{"formula": "pyrite-type platinum dibismuthide", "sg": "Pa3̄", "xc": "r2SCAN+rVV10", "rigidity modulus [GPa]": 34.9, "Young's modulus E [GPa]": 93.6, "Poisson coefficient": 0.34, "ρ [g/cm³]": 13.3, "bulk modulus of elasticity [GPa]": 97.9, "AU": 0.55, "experimental value": "density 13.526 g/cm³ (pyrite, 298 K)"}
{"formula": "MgNi₂RhN", "sg": "P4/mmm", "xc": "r2SCAN", "rigidity modulus [GPa]": 65.1, "Young's modulus E [GPa]": 176, "Poisson coefficient": 0.35, "ρ [g/cm³]": 7.41, "bulk modulus of elasticity [GPa]": 196, "AU": 0.34}
{"formula": "Ti3Cu4Si6", "sg": "I4/mmm", "xc": "r2SCAN", "rigidity modulus [GPa]": 88.8, "Young's modulus E [GPa]": 221, "Poisson coefficient": 0.24, "ρ [g/cm³]": 5.38, "bulk modulus of elasticity [GPa]": 144, "AU": 0.21}
{"formula": "Co2AgSn4", "sg": "R-3m", "xc": "r2SCAN", "rigidity modulus [GPa]": 42.9, "Young's modulus E [GPa]": 112, "Poisson coefficient": 0.31, "ρ [g/cm³]": 8.50, "bulk modulus of elasticity [GPa]": 96.1, "AU": 0.24}